Within r²SCAN+SOC, a Pt_Ni center in TaNbNi intermetallic in Fmmm, no. 69 (sublattice concentration 1/12) is found to have an electronic density of states near the Fermi level (within about 0.4 eV) of 0.893 states/eV per atom.

The (110) surface of YCuP (yttrium copper phosphide) in I4_1md, no. 109 (6.9 Å thick) was studied in mTASK, where its electronic density of states near the Fermi level (within about 0.2 eV) equals 0.386 states/eV per atom.

A Pt_Ru center in MgLa4Ru intermetallic in F-43m, no. 216 (sublattice concentration 1/4) was studied in GGA-PBEsol, where its theoretical energy gap between occupied and unoccupied states equals 0.000 eV.

A (001) film of HfCoAl2 intermetallic (around 13 Å in thickness, indices relative to the ordered structure's axes, outermost Al exchanged for Ga) was studied in HISS, where its theoretical band gap Eg equals 0.00 eV.

Within DFT-LDA, the (001) surface of CaInF6 in Fm-3m (17.2 Å film) is found to have a theoretical band gap Eg of 0.00 eV.

Y substituting for Sb (6-fold site) in Sb4Te3 in R-3m (1 in 16) was studied in TPSSh (remark: doubtful), where its theoretical max. energy gap near EF equals 0.252 eV and its theoretical energy gap between occupied and unoccupied states equals 0.252 eV.

Within HSE06 hybrid DFT, a neutral Va_C center (site 3 of 7) in Ti2Nb3Ta2C7 (titanium niobium tantalum carbide) in Cm, no. 8 (42-atom simulation cell, with respect to the elemental phases) (remark: doubtful: it includes the strain energy of another functional's geometry) is found to have a formation energy E_f of 0.31 eV.

A Re_Al center (4-fold site) in theta-Al2O3 (Re doping level: 6.25%) was studied in r²SCAN+rVV10, where its cell spin magnetic moment equals 2 μB and its largest on-site spin moment equals 1.075 μB.

Within r2SCAN meta-GGA, the (001) surface of C2 Cs1 N5 in C2/c, no. 15 (9.0 Å thick) is found to have an average nearest-neighbor distance ⟨dNN⟩ of 1.527 angstrom, a distance between the top and bottom atomic planes of the slab of 6.380 angstrom and a minimum distance between any two atoms of 1.156 angstrom.

Within DFT-LDA, HfZrNbN2 (hafnium zirconium niobium nitride) in R3m, no. 160 (remark: doubtful: it includes the strain energy of another functional's geometry) is found to have an E_form of -1.66 eV/atom.

Within DFT-LDA, a Mo_Ru center in YMnRuC2 (yttrium manganese ruthenium carbide) in I-4m2, no. 119 (sublattice concentration 1/5) (remark: doubtful: it includes the strain energy of another functional's geometry) is found to have a substitutional energy of 0.60 eV.

Within r2SCAN meta-GGA, Ca2 Cl3 Cs2 F1 H2 in Fmmm, no. 69 is found to have an E_form of -2.08 eV/atom.

Ca substituting for Pd in PdAl2 in Fm-3m (12.5% Ca) was studied in GGA-PBEsol, where its electronic density of states near the Fermi level (within about 0.4 eV) equals 0.349 states/eV per atom.

The (110) surface of Mg2ScZn in P4mm (17.8 Å film) was studied in r2SCAN meta-GGA, where its specific surface energy equals 0.96 J/m2.

Within r2SCAN meta-GGA, an Ag_Ta center in Ta3Sn intermetallic in Pm-3n, no. 223 (sublattice concentration 1/24) is found to have an electronic density of states near the Fermi level (within about 0.4 eV) of 0.753 states/eV per atom.

The (100) surface of Pd2Au8Ag in C2/m (14.0 Å film) was studied in SG4 (remark: doubtful), where its electronic density of states near the Fermi level (within about 0.2 eV) equals 0.366 states/eV per atom.

Within r2SCAN meta-GGA, Pt4NaNi11 intermetallic in P4/mmm, no. 123 (pair in the middle configuration) is found to have a cell length a of 7.368 angstrom, a lattice parameter c of 7.265 angstrom and a shortest Na–Na distance of 3.632 angstrom.

TaPt4Zn3 intermetallic in P4/mmm, no. 123 was studied in optB88-vdW (remark: doubtful: it includes the strain energy of another functional's geometry), where its E_form equals -0.58 eV/atom.

A Cd_Sn center in La2Ga2Sn intermetallic in P4/mbm, no. 127 (sublattice concentration 1/6) was studied in r²SCAN+SOC (remark: doubtful: it includes the strain energy of another functional's geometry), where its substitutional energy equals 0.61 eV.

The (100) surface of Rh8In intermetallic in I4/mmm, no. 139 (8.1 Å thick) was studied in PET-OMat-S (machine-learned potential), where its specific surface energy equals 2.15 J/m2.

A Ni_Au center in body-centered cubic Au (Ni doping level: 1.85%) was studied in r2SCAN meta-GGA, where its electronic density of states near the Fermi level (within about 0.4 eV) equals 0.311 states/eV per atom.

The (010) surface of SrRh2Ga2 intermetallic in Fddd, no. 70 (7.8 Å thick) was studied in r2SCAN meta-GGA, where its workfunction equals 3.92 eV.

Within r²SCAN+rVV10, a Se_Ge center in Bi2 Ge3 O9 in P6_3/m, no. 176 (sublattice concentration 1/6) is found to have a substitutional energy of 4.30 eV.

Within r2SCAN meta-GGA, Sr substituting for Rb in RbK2IrH6 in Fm-3m (1 in 4) (remark: doubtful) is found to have a cell spin magnetic moment of 0.406 μB and a largest on-site spin moment of 0.051 μB.